Within hybrid DFT (HSE06), an O atom (bonded to 1 Si at 1.60 Å and 1 Al at 1.80 Å with an angle of 141°; 0.7 Å into the amorphous HfO2 from the SiO2/HfO2 interface nearest the channel's upper face) in a stack of Al-doped HfO2/SiO2 dielectric stack on the (001) surface of silicon (remark: one small model of the interface) is found to have a q_IAO(O) in the ground state of -0.94 e.
An O atom (bonded to 3 Al at 1.78 to 2.06 Å; 2.2 Å from the defect's centre; 5.4 Å into the amorphous Al2O3 from the interface) at interstitial H (charge +1; 4.2 Å into the amorphous Al2O3 from the interface) in a stack of amorphous Al2O3 on bixbyite In2O3(001) was studied in hybrid DFT (HSE06) (remark: one small model of the interface; includes a wider rearrangement of the stack), where its q_IAO(O) in the ground state equals -0.90 e.
Within hybrid DFT (HSE06), an O atom (bonded to 2 Si at 1.61 to 1.62 Å with an angle of 124°; 5.0 Å into the amorphous SiO2 from the interface) in a stack of SiO2/Si(001) stack (structure 2) (remark: one small model of the interface) is found to have a q_IAO(O) in the ground state of -0.92 e.
An O atom (bonded to 2 Ge at 1.74 Å with an angle of 118°; 4.6 Å into the amorphous GeO2 from the interface) in a stack of GeO2/Ge(001) stack (structure 2) was studied in hybrid DFT (HSE06) (remark: one small model of the interface), where its q_IAO(O) in the ground state equals -0.83 e.
An O atom (bonded to 1 Al at 1.83 Å and 2 Hf at 2.06 to 2.12 Å; 1.6 Å from the defect's centre; 1.3 Å into the amorphous HfO2 from the interface) at an O vacancy (charge +2; 1.7 Å into the amorphous HfO2 from the interface) in a stack of bilayer of a-HfO2 on top of a-Al2O3 was studied in hybrid DFT (HSE06) (remark: one small model of the interface; includes a wider rearrangement of the stack), where its q_IAO(O) in the ground state equals -0.79 e.
An O atom (bonded to 2 Hf at 1.95 to 2.05 Å with an angle of 103°; 1.8 Å into the amorphous HfO2 from the interface at the N face (000-1) of GaN) in a stack of HfO2-covered GaN(0001) was studied in hybrid DFT (HSE06) (remark: one small model of the interface), where its q_IAO(O) in the ground state equals -0.77 e.
An O atom (bonded to 2 Hf at 1.92 to 1.95 Å with an angle of 159°; 2.7 Å from the defect's centre; 0.7 Å into the monoclinic HfO2 from the interface) at an O vacancy with added 2 H (charge 0; 1.2 Å into the monoclinic HfO2 from the interface) in a stack of monoclinic HfO2(001) on amorphous SiO2 was studied in hybrid DFT (HSE06) (remark: one small model of the interface), where its q_IAO(O) in the ground state equals -0.68 e.
An O atom (bonded to 2 Hf at 1.92 to 1.97 Å with an angle of 136°; 6.6 Å into the amorphous HfO2 from the interface) in a stack of amorphous HfO2 on monolayer MoS2 was studied in HSE06 on HSE06+D3(BJ) geometries (remark: one small model of the interface), where its q_IAO(O) in the ground state equals -0.72 e.
Within hybrid DFT (HSE06), an O atom (bonded to 2 Si at 1.62 to 1.63 Å with an angle of 130°; 0.6 Å into the amorphous SiO2 from the interface) in a stack of nitrided SiO2 on 4H-SiC(11-20) (remark: one small model of the interface) is found to have a q_IAO(O) in the ground state of -0.90 e.
An O atom (bonded to 2 Si at 1.62 to 1.64 Å with an angle of 145°; 1.1 Å into the amorphous Al2SiO5 from the interface at the N face (000-1) of GaN) in a stack of Al2SiO5 on GaN(0001) was studied in hybrid DFT (HSE06) (remark: one small model of the interface), where its q_IAO(O) in the ground state equals -0.90 e.
Within hybrid DFT (HSE06), an O atom (bonded to 2 Al at 1.79 to 1.86 Å and 1 Zr at 2.06 Å; 2.9 Å from the defect's centre; 1.0 Å into the amorphous Al2O3 from the interface) at interstitial H (charge +1; at the interface) in a stack of amorphous ZrO2 on amorphous Al2O3 (remark: one small model of the interface) is found to have a q_IAO(O) in the ground state of -0.86 e.
Within hybrid DFT (HSE06), an O atom (bonded to 1 H at 0.98 Å and 2 Al at 1.82 to 1.91 Å; bonded to the added H; 1.8 Å into the amorphous Al2O3 from the interface) at an O vacancy with added 2 H (charge +4; 1.6 Å into the amorphous Al2O3 from the interface) in a stack of bilayer of a-Al2O3 on top of a-InGaZn4O7 (remark: one small model of the interface; includes a wider rearrangement of the stack; atoms move off their sites; the passivant doesn't stay bonded at the defect) is found to have a q_IAO(O) in the ground state of -0.78 e.
An O atom (bonded to 2 Zn at 1.85 to 1.89 Å and 1 In at 2.01 Å; 2.8 Å from the defect's centre; 0.2 Å into the amorphous InGaZnO4 from the interface) at an O vacancy with added F (charge +1; 2.6 Å into the amorphous InGaZnO4 from the interface) in a stack of amorphous HfO2 on amorphous InGaZnO4 was studied in hybrid DFT (HSE06) (remark: one small model of the interface; includes a wider rearrangement of the stack), where its q_IAO(O) in the ground state equals -1.15 e.
An O atom (bonded to 2 Si at 1.62 to 1.64 Å with an angle of 133°; 3.4 Å from the defect's centre; 3.0 Å into the amorphous SiO2 from the interface) at an O vacancy (charge 0; 0.7 Å into the amorphous SiO2 from the interface) in a stack of Si0.75Ge0.25(001)/SiO2 heterostructure with the Si0.75Ge0.25 epitaxially strained to Si was studied in hybrid DFT (HSE06) (remark: one small model of the interface; the alloy is an ordered stand-in), where its q_IAO(O) in the ground state equals -0.92 e.